tetragonal AlNaTe₂ (I4/mcm) | r²SCAN+rVV10 | magnetization M: 0.00 Bohr magnetons per atom
trigonal Cl₂GeLa₂ (P3̄m1) | r²SCAN+rVV10 | magnetization M: 0.00 Bohr magnetons per atom
cubic Cl₄Na₂Zn (Fd3̄m) | r²SCAN+rVV10 | magnetization M: 0.00 Bohr magnetons per atom
cubic Ga₇Ni₃ (Im3̄m) | r²SCAN+rVV10 | magnetization M: 0.00 Bohr magnetons per atom
trigonal Gd₂GeI₂ (P3̄m1) | r²SCAN+rVV10 | magnetization M: 0.00 Bohr magnetons per atom
rock-salt AgO | r2SCAN | magnetization M: 0.00 Bohr magnetons per atom
hexagonal Pt₃Ti (P6₃/mmc) | r2SCAN | magnetization M: 0.00 Bohr magnetons per atom
tetragonal ScSiU (P4/nmm) | r2SCAN (remark: the magnetic order is undecided) | magnetization M: 0.00 Bohr magnetons per atom
rhombohedral CsI₃ (R3̄m) | r²SCAN+rVV10 | magnetization M: 0.00 Bohr magnetons per atom
SrAuIn (Pnma) | r²SCAN+rVV10 | magnetization M: 0.00 Bohr magnetons per atom
K2VO2(PO4) (P21/c) | r2SCAN | magnetization M: 0.00 Bohr magnetons per atom
SrTh2Au2Si4 (P-6m2) | PBE | magnetization M: 0.00 Bohr magnetons per atom
rhombohedral Cl₃CsSn (R3c) | r²SCAN+rVV10 | magnetization M: 0.00 Bohr magnetons per atom
BaSrPt (F-43m) | PBE | magnetization M: 0.00 Bohr magnetons per atom
tetragonal BrLaO (P4/nmm) | r²SCAN+D4 | magnetization M: 0.00 Bohr magnetons per atom
MgHg2CdS4 (P-4m2) | r2SCAN | magnetization M: 0.00 Bohr magnetons per atom
monoclinic ClO₄WY (C2/m) | r2SCAN | magnetization M: 0.00 Bohr magnetons per atom
orthorhombic FNZr (Pnma) | r²SCAN+D4 | magnetization M: 0.00 Bohr magnetons per atom
trigonal Ho₂O₂Se (P3̄m1) | r2SCAN (remark: 4f moments left out) | magnetization M: 0.00 Bohr magnetons per atom
LiPd2Bi (Fm-3m) | r2SCAN | magnetization M: 0.00 Bohr magnetons per atom
tetragonal B₈Mg₃Mo₄W₄ (I4̄m2) | r²SCAN+rVV10 | magnetization M: 0.00 Bohr magnetons per atom
wurtzite BP | r²SCAN+rVV10 | magnetization M: 0.00 Bohr magnetons per atom
tetragonal CdNa₂O₄Si (I4̄) | PBEsol | magnetization M: 0.00 Bohr magnetons per atom
orthorhombic BrOTl (Pmmn) | HSE06+D3 | magnetization M: 0.00 Bohr magnetons per atom
tetragonal InRh₂Th₂ (P4/mbm) | PBE | magnetization M: 0.00 Bohr magnetons per atom
KIr2B2H (P4/mmm) | r2SCAN | magnetization M: 0.00 Bohr magnetons per atom
Nd4Ru3OsSi4 (P-4m2) | r2SCAN (remark: 4f moments left out) | magnetization M: 0.00 Bohr magnetons per atom
Zr2HSe (P3m1) | BEEF-vdW | magnetization M: 0.00 Bohr magnetons per atom
rhombohedral BS₃Tl₃ (R3m) | r²SCAN+rVV10 | magnetization M: 0.00 Bohr magnetons per atom
AgTi2TaS6 (R-3) | r2SCAN | magnetization M: 0.00 Bohr magnetons per atom
orthorhombic Ba₃CIr (Immm) | r²SCAN+rVV10 | magnetization M: 0.00 Bohr magnetons per atom
tetragonal CsGe₂Rh₂ (I4/mmm) | r2SCAN | magnetization M: 0.00 Bohr magnetons per atom